Cu4P4As7N in P1 was studied in r2SCAN meta-GGA, where its energy relative to the composition-weighted average of CuPN2 and CuPAs2 in their I-42d forms equals 104.2 meV atom⁻¹.